According to v2-sregTM, YGaO3 (R3c) has a calculated VBM–CBM gap of 4.18 eV.
According to HSE06 hybrid DFT, VSe (P63/mmc) (remark: not the ground state; doubtful) has a calculated VBM–CBM gap of 1.17 eV.
According to r2SCAN+rVV10, Fe2Rh5Si (Pbam) has a calculated VBM–CBM gap of 0.00 eV.
At the LDA+U level, LaNiO6Cl (P312) (remark: not the ground state) shows a calculated VBM–CBM gap of 1.70 eV.
At the evGW@r2SCAN level, ordered Ga0.5In0.5P0.5As0.5 (Pmm2) shows a calculated VBM–CBM gap of 1.23 eV.
According to M06-SX, W2MoSe3STe2 (P1) (Cm order with 17% unlike pairs) has a calculated VBM–CBM gap of 1.61 eV.
In the lab, SnS2 (P-3m1) shows a band gap of 2.28 eV (single crystal, p-type, halogen-free vapor transport, 5% excess sulfur). According to r2SCAN+D3(BJ), SnS2 (P-6m2) has a calculated VBM–CBM gap of 0.70 eV.
Measurements on MgSe (F-43m) find a band gap of 4.05 eV (zinc blende, 300 K). At the DFT (PBEsol) level, B3 MgSe shows a calculated VBM–CBM gap of 2.52 eV.